Formula; Symmetry; System; Method; Remark; Result
amorphous In-Ga-Zn oxide (In:Ga:Zn = 3:2:1); -; O atom (neighbours Ga at 1.82 Å (which has 5 O), Zn at 1.91 Å (4 O), Zn at 1.93 Å (5 O)), defect-free, quenched sample 4, 1 eV broadening, energy scale calibrated to ZnO's measured peak; LAK with a full core hole on r2SCAN geometries; "such values missed their lab check; a learned potential made the glass"; "E_onset (O K-edge, σ = 0.25 Mb) 532.43 eV; O K-edge XAS centroid (528–548 eV) 538.68 eV; E_peak (O K-edge XAS, peak 1 of 3) 534.8 eV; photon energy of O K-edge absorption peak 2 of 3 540.4 eV; O K-edge XANES peak position (peak 3 of 3) 544.4 eV"
Ti2AlN; P6_3/mmc, hexagonal; In diffusion by exchange with a vacancy, on Al's site, paired with a vacancy of Al; optB86b-vdW on r2SCAN geometries; "not checked against measurements; activation energies built on it missed their lab check"; "activation energy for migration within the (001) plane 0.71 eV; highest transition-state energy among the impurity hops, referenced to the ground-state impurity–vacancy complex 0.63 eV"
amorphous HfO2 sandwiched between Ti3AlC(001) electrodes; -; "Al atom (bonded to 1 F at 1.95 Å and 8 Ti at 2.72 to 3.19 Å; bonded to the added F; in the electrode's outer plane) at F on O's site (1.8 Å into the amorphous HfO2 from the electrode's outer plane) in a stack"; r2SCAN ΔSCF; "atoms' shifts narrowly missed their lab check; one small model of the interface; the stack's own moments are left out; the frozen core made Al's shifts 12% off in test molecules"; ΔEB(Al 2p) relative to the same atom in the defect-free system 0.10 eV
pristine (111) facet of Rh; -; ordered monolayer of the thiol C11H24S (R-SH → RS* + ½ H2, R = undecyl), 4.02 molecules per nm², 1 per cell; r2SCAN+rVV10 on rev-vdW-DF2 geometries; not checked against measurements; "ΔE_rxn per molecule (vs uncoated surface + gas, negative if favourable) -3.09 eV; surface work function prior to functionalisation 5.24 eV"
cubic BN (F-43m) with a 3.12% C fraction on the B sublattice (2.7×10²¹ cm⁻³); -; periodic array of neutral dopants, at the undoped r2SCAN lattice, site symmetry 3m, no spin-orbit coupling; LAK on r2SCAN geometries; "not checked against measurements; one dopant per cell can't show mixed charge states"; number of free carriers per dopant atom in the host bands 0.00
Ru2Al3; I4/mmm, tetragonal; isolated [100] nanowire with a diameter of 1.34 nm, made, 32 atoms per repeat, as Al19Ru13, 300 K, current along the wire, by projection on atomic spheres; r2SCAN; "magnetic here, unlike the bulk, perhaps spuriously; its moments gain little, and may vanish with more k-points; another spin state competes"; fraction of the ballistic conductance carried by undercoordinated atoms 84.0 %
bixbyite Y2O3; -; Y-site Bi, on the Y site with 6 O neighbours at a mean 2.28 Å, net spin 1 μB at charge -1 and 0 μB at charge -2, in a metastable form at charge -2; DD-r2SCAN; "one charge is never the lowest (negative U); the host also self-traps holes; such values missed their lab check"; "vertical emission energy for radiative hole capture at charge state -2 4.05 eV; Franck-Condon photoionization energy for hole release from charge -1 6.71 eV"
CH3OH* → CH2OH* + H* on Ru(0001) with 1.9 nm⁻² of preadsorbed 1,3-cyclohexadiene; -; 1.59 nm² cell, chd: 1,3-cyclohexadiene; harmonic transition-state theory on RPBE//rev-vdW-DF2; any barrier to entering the layer is left out; log10 of the reactive sticking probability at 300 °C, assuming no blocking by the layer -13.1
wurtzite AlN; P63mc; interstitial N, net spin 1 μB at charge +2 and 2 μB at charge +1; HSE06; -; "(+1/+2) CTL above the VBM 0.52 eV; (+1/+2) CTL below the CBM 5.07 eV"
β-Si3N4(0001) with 6.0 NH2 and 6.0 NH per nm²; -; "N atom (in a molecule with no bond to the surface; bonded to H, C and Si; one of 2 alike) of intact adsorbed SiH2(NHtBu)2, coverage 0.67 per nm²"; r2SCAN ΔSCF on r2SCAN+rVV10 geometries; its lab check passed, but had no case like this; "binding energy Eb of the nitrogen 1s level with respect to the vacuum level of the surface without adsorbates (calibrated to one measured line) 402.19 eV; binding energy offset of the nitrogen 1s photoemission peak from the substrate's own peak 1.77 eV; N 1s initial-state shift vs. the substrate line 1.01 eV; relaxation contribution to the N 1s chemical shift with respect to the substrate peak 0.76 eV"
gaseous In(SiH3)3; -; name: tris(silyl)indium; binary-encounter-Bethe (BEB) theory on G0W0 levels//ωB97X-D3(BJ); this method missed its lab check; peak electron-impact TICS 19.2 Å²
alpha-Al2O3; R-3c; Nb on Al's site, net spin 2 μB at charge 0 and 3 μB at charge -1; HISS; such barriers missed their lab check, and real ones can be far lower; "ΔEb for electron capture, q = 0 (classical, from potential energy curves along the configuration coordinate) 0.50 eV; Marcus activation energy for electron capture by the defect in charge state 0 0.46 eV"
reaction Sc(acac)3(g) + SiH4(g) → ScSi(s) + 9/2 C2H2(g) + 6 CO(g) + 8 H2(g); -; acac: acetylacetonate; RPBE//rev-vdW-DF2; this method missed its lab check, putting depositions too far uphill; "reaction energy from total electronic energies 22.06 eV; Gibbs free energy change at 200 °C for gaseous reactants and products each at 1 bar 8.54 eV; Gibbs free energy change at 300 °C for gaseous reactants and products each at 1 bar 6.18 eV; Gibbs free energy change at 400 °C for gaseous reactants and products each at 1 bar 3.80 eV"
a-In–Ga–Zn–O with cation ratio In:Ga:Zn = 1:1:4; -; "Zn atom (bonded to 4 O; 3.29 Å from the defect) at an O vacancy with one H 3.8 Å away (charge -1; as H on metal; the missing O was bonded to 1 In, 1 Ga and 2 Zn; the metals nearest to the vacant site are Zn at 1.6 Å, In at 1.6 Å, Zn at 2.1 Å, Zn at 2.4 Å and Ga at 2.9 Å)"; LAK on r2SCAN geometries; "such values missed their lab check; a learned potential made the glass; it may ionize in a larger cell; metals trap two of the electrons, and in HSE06 such forms are almost never as stable as charge +1"; C_Q (e²qQ/h) of ⁶⁷Zn 13.4 MHz
adsorbed acetic acid on the bare (110) surface of copper; -; coverage 0.93 per nm², intact; r2SCAN+rVV10; this method missed its lab check; adsorption energy (negative if bound) -0.93 eV
hydroxylated anatase TiO2 (001) facet with 4.7 singly coordinated OH groups per nm²; -; "O atom (in C4H11O3Ti; bonded to C and Ti) of the adsorbed product of the step O-Ti(OEt)3* + H2O → O-Ti(OH)(OEt)2* + EtOH (earlier: Ti(OEt)4 monomer binds at O-H and loses OEt as EtOH), coverage 0.78 per nm²"; HSE06 ΔSCF on r2SCAN+rVV10 geometries; "its lab check passed, but had no case like this; the real surface's full reconstruction is left out; the product may have lower forms"; "binding energy Eb of the oxygen 1s level with respect to the vacuum level of the surface without adsorbates (calibrated to one measured line) 536.47 eV; binding energy offset of the oxygen 1s photoemission peak from the substrate's own peak 0.71 eV"
a-In–Ga–Zn–O with cation ratio In:Ga:Zn = 1:4:1; -; "O atom (bonded to 1 In, 1 Ga and 1 Zn; to 1 In, 2 Ga and 1 Zn without the defect; 3.73 Å from the defect) at an O vacancy holding two H (charge 0; as two H on metals; the missing O was bonded to 2 Ga and 1 Zn; nearest metals Ga at 1.8 Å, Ga at 2.4 Å, Zn at 2.6 Å, Ga at 3.0 Å and Ga at 3.6 Å)"; LAK on r2SCAN geometries; "such values missed their lab check; a learned potential made the glass; includes a lasting rearrangement of the glass"; ¹⁷O quadrupole coupling constant (C_Q) 3.46 MHz
amorphous In-Ga-O with In:Ga = 3:1; -; Ga atom (bonded to 4 O at 1.81 to 1.86 Å) (the 2nd highest in coupling of 3 such), defect-free, quenched sample 7; r2SCAN; "such values missed their lab check; a learned potential made the glass"; "⁷¹Ga quadrupolar coupling constant C_Q -10.3 MHz; asymmetry parameter of the nuclear quadrupole interaction 0.62"
ordered Ga0.75Al0.25P; P-43m, cubic; Ga-site Ti, an ordered alloy, with the pure elements as reservoirs; rev-vdW-DF2 with HSE06 band edges; not checked against measurements; "energy of defect formation with the Fermi level at the gap centre 0.68 eV; ground-state defect charge for EF − EV = Eg/2 0.00 e"
ZrSi2; Cmcm; interstitial V; RPBE on r2SCAN geometries; not checked against measurements; V defect formation energy (reference: elemental bulk V) 0.86 eV
hydroxylated β-Ga2O3(010) surface with 5.8 terminal and 5.8 bridging OH groups per nm²; -; "surface Ga atom (bonded to 5 O, and to O of the adsorbate; 1.8 Å below the adsorbate-free surface's top heavy atom) beside the adsorbed product of the step O-GaMe2* + N2O → O-GaMe(OMe)* + N2 (earlier: GaMe3 binds at O-H and loses Me as CH4), coverage 0.73 per nm²"; PBEsol ΔSCF on r2SCAN+rVV10 geometries; "its lab check passed, but had no case like this; its calibration, in a metal, may not carry over; the product may have lower forms"; binding energy Eb of the gallium 2p3/2 level with respect to the vacuum level of the surface without adsorbates (calibrated to one measured line) 1122.09 eV
Ga-N bond cleavage of GaF2(H2O)-NHGa(OH)2(H2O) by aqueous H2O2 on a path conserving the O-O bond of H2O2, with GaF2(H2O)-NHGa(OH)2(H2O) a cluster model of GaN; -; 3 further explicit waters, etchant at 1 mol/L, a path on which the metal first binds the new group; r2SCAN-D4/SMD//B3LYP-D4; "this method missed its lab check; includes the metal's uptake of water; the metal may hold too few waters; forms with a further bridge, which can be much lower, were left out"; "ΔG(separated reactants → reactant complex) at 25 °C -20.7 kJ/mol; Gibbs energy of the first transition state relative to the separated reactants (2 Ga-O bonds form and H transfer, 25 °C) 14.8 kJ/mol; ΔG(separated reactants → intermediate) at 25 °C, with the bond still intact and a new ligand other than water on the metal -14.2 kJ/mol; ΔG_TS2 relative to the free reactants (Ga-N breaking, T = 25 °C) 54.0 kJ/mol; Gibbs energy ΔG of the post-reactive complex relative to the reactants at infinite separation (25 °C) -30.8 kJ/mol"
Mo(N(CH3)2)4(ads) → Mo(CH3NCH2)(N(CH3)2)3(ads) + H(ads) on the Mo(321) surface precovered with 6.6 CO per nm²; -; 1.67 nm² cell; harmonic transition-state theory on r2SCAN+rVV10//rev-vdW-DF2; "the same calculation in rev-vdW-DF2 missed its lab check on clean surfaces' barriers; the layer rearranges into a higher form than its reference, and a lower one may exist; may be too fast, as any rise to the separated fragments isn't counted"; "lg(k_fwd/s⁻¹) at 200 °C 8.2; lg(k_fwd/s⁻¹) at 300 °C 9.0; lg(k_fwd/s⁻¹) at 400 °C 9.6"
a-In–Ga–Zn–O with cation ratio In:Ga:Zn = 5:1:6; -; Zn atom (bonded to 4 O at 1.91 to 2.13 Å), defect-free, quenched sample 6; r2SCAN; "such values missed their lab check; a learned potential made the glass"; "C_Q (e²qQ/h) of ⁶⁷Zn 36.7 MHz; asymmetry parameter of the nuclear quadrupole interaction 0.48"